First-principles data

| compound | space group | functional | mean atomic volume [Å3/atom] |
|---|---|---|---|
| BiZn2Sb3O12 | Cmm2 | HSE06 | 12 |
| trigonal Nb2S5 | P321 | r2SCAN+D4 | 31 |